{"compound": "Pt2PdNiSi4", "space_group": "#6", "system": "Cu_{Ni}, 1 in every 4 substituted", "method": "DFT-PBEsol", "remark": "doubtful: it includes the strain energy of another functional's geometry", "energy of substitution [eV]": 1.21}